At the r2SCAN+rVV10 level, RbHgSb (space group P63/mmc, no. 194) shows an electrons per atom (filled shells, Rb 4p) of 6.0, a band centre from the Fermi level (filled shells, Rb 4p) of -11.87 eV, an electrons per atom (filled shells, Hg 5d) of 9.9, a band centre from the Fermi level (filled shells, Hg 5d) of -7.48 eV, an electrons per atom (filled shells, Sb 5s) of 1.8 and a band centre from the Fermi level (filled shells, Sb 5s) of -8.96 eV.

At the DFT-r2SCAN level, CaZrIr4 (space group F-43m, no. 216) shows a mean Bader basin volume (Ca) of 11.4 Å³, a mean Bader basin volume (Zr) of 14.1 Å³ and a mean Bader basin volume (Ir) of 19.4 Å³.

At the DFT-r2SCAN level, RhCuAuZn (space group Pmmm, no. 47) shows a nearest neighbours (Cu–Au) of 2.62 Å and a nearest neighbours (Rh–Zn) of 2.62 Å.

According to DFT-r2SCAN, LiTlTcF6 (space group P-31c) has a mean spins with what they induce (Tc) of 3 μB.

At the DFT-r2SCAN level, ZrIrIn2 (space group Cmcm, no. 63) shows a reflectance (450 nm) of 52 %, a reflectance (550 nm) of 56 %, a reflectance (633 nm) of 60 % and a reflectance (650 nm) of 61 %.

At the DFT-r2SCAN level, Sc4C2ON (space group I-4m2, no. 119) shows a field gradient Vzz (O) of -0.06 ×10²¹ V/m², a field gradient's asymmetry (O) of 0.00, a quadrupole coupling size (O) of 0.039 MHz, a highest NQR line (O) of 0.012 MHz, a field gradient Vzz (N) of -0.17 ×10²¹ V/m² and a field gradient's asymmetry (N) of 0.00.

At the DFT-HSE06 level, C9H10N4O2 (space group P-1, no. 2) shows a computed least direct gap of 3.05 eV and a computed band gap with spin-orbit coupling of 3.05 eV.

According to DFT-r2SCAN, MnCo4Al3 (space group Pmmm, no. 47) has a log moment slope with log volume of 1.63 and a hydrostatic bulk modulus of 170 GPa.

According to DFT-r2SCAN, PdAg6Au (space group P4/mmm, no. 123) has a bulk modulus of 118 GPa.

According to DFT-r2SCAN, Ba5Mg (space group P4/mmm) has a formation energy of -0.02 eV per atom.

At the r2SCAN+rVV10 level, C7H9NO3 (space group P212121) shows a formation energy of -0.18 eV per atom.

At the DFT-r2SCAN level, GaHf3N2 (space group P63/mmc, no. 194) shows a quadrupole coupling size (N) of 0.129 MHz and a highest NQR line (N) of 0.097 MHz.

At the r2SCAN+rVV10 level, CoIn2Se4 (space group I-42m, no. 121) shows a bulk over shear modulus of 1.96, a longitudinal sound speed of 3.44 km/s, a transverse sound speed of 1.89 km/s, a mean sound speed of 2.11 km/s, a Debye temperature of 210 K and a minimum lattice thermal conductivity of 0.45 W/(m K).

According to r2SCAN+U+rVV10, C14H28CoNa2O20 (space group P-1, no. 2) has a bulk modulus of 29 GPa.

According to DFT-r2SCAN, Y2ScAlO6 (space group P21/c, no. 14) has a bulk modulus of 196 GPa.

At the r2SCAN+U+rVV10 level, Fe(SO4)2 (space group C2/m) shows a mean Bader basin volume (Fe) of 7.5 Å³, a mean Bader basin volume (S) of 3.7 Å³ and a mean Bader basin volume (O) of 15.4 Å³.

According to DFT-r2SCAN, ZnInSnS4 (space group Imma, no. 74) has a nearest neighbours (Zn–S) of 2.35 Å, a nearest neighbours (In–S) of 2.63 Å and a nearest neighbours (Sn–S) of 2.68 Å.

According to DFT-r2SCAN, the 119Sn Mössbauer spectrum of LaMgMnSnO6 (space group Pc) has an isomer shift against CaSnO3 or SnO2 (Sn) of 0.21 mm/s, a quadrupole splitting (Sn) of 0.76 mm/s, a field gradient Vzz (Sn) of -9.04 ×10²¹ V/m² and a field gradient's asymmetry (Sn) of 0.27.

At the DFT-r2SCAN level, Sr2CuSn6 (space group Amm2, no. 38) shows an interband ε2 (3 eV) of 12 and an interband ε2 (5 eV) of 6.4.

At the DFT-HSE06 level, TiBr4 (space group P21/c) shows a computed least direct gap of 3.80 eV and a computed band gap with spin-orbit coupling of 3.71 eV.

According to DFT-r2SCAN, Mg2Pd3Zn3 (space group Pmmm, no. 47) has an interband ε2 (3 eV) of 8.4 and an interband ε2 (5 eV) of 5.1.

According to r2SCAN+U, MgV4O8 (space group Pm, no. 6) has a mean Bader charge (Mg) of 1.75 e, a mean Bader charge (V) of 2.08 e and a mean Bader charge (O) of -1.26 e.

At the r2SCAN+rVV10 level, Pa2O2SeS2 (space group R-3m, no. 166) shows an electrons per atom (filled shells, Se 4p) of 4.4, a band centre from the valence band top (filled shells, Se 4p) of -2.10 eV, an electrons per atom (filled shells, S 3p) of 4.3 and a band centre from the valence band top (filled shells, S 3p) of -2.15 eV.

According to r2SCAN+U, Ba5AlMo2O11 (space group Pnma, no. 62) has a volume of 16.2 Å³ per atom.